First-principles data

HfTiSi2 (Pmn21) / PBEsol / electronic DOS in a window of about ±0.4 eV centered on the Fermi energy 0.345 states/eV per atom
GaAlO3 (R-3), (0001) surface, 13.4 Å film / PBEsol / IP 6.54 eV
WAlN2 (P3m1), (11-20) face, film thickness 7.4 Å / PBEsol / surface formation energy 1.53 J m-2
CoNiB2 (P21/m) / PET-OMat-S (machine-learned potential) / ΔH_f -0.30 eV atom⁻¹
Ga6Te3Se2S, nanosheet / PBEsol (remark: doubtful) / conduction band minimum below the vacuum level 4.50 eV
tistarite (titanium(III) oxide), (0001) face, film thickness 6.9 Å / PBE / work function φ 3.15 eV; vs lab value: Ti2O3 (R-3c): work function = 3.9 eV (single crystal, (10-12) face, UHV cleaved)
Al5GaSe3S3, sheet / RPBE (remark: doubtful: it includes the strain energy of another functional's geometry) / ΔE_mix vs. isostructural 2D Ga2SeS and 2D Al2SeS 3.806 meV/atom
In2ScAlO6 (Cm) / r2SCAN (remark: doubtful: it includes the strain energy of another functional's geometry) / mixing energy relative to InScO3 and InAlO3 in the C2/m structure 37.96 meV/atom
CuGaSSe (Cc), (010) face, film thickness 3.8 Å / PBEsol / IP 5.72 eV
rock-salt lead selenide / PBEsol / highest Gamma-point phonon wavenumber of the calculated cell 90.89 cm-1
titanium dioxide(B) (C2/m), (100) face, film thickness 5.8 Å / PBE+U (remark: doubtful: it includes the strain energy of another functional's geometry) / surface formation energy 1.33 J m-2; vs lab value: TiO2 (rutile, P42/mnm): mean surface energy = 2.2 J/m² (surface enthalpy)
HfWO4 (Pmn21), (010) face, film thickness 9.8 Å / r2SCAN / electronic DOS in a window of about ±0.2 eV centered on the Fermi energy 0.321 states/eV per atom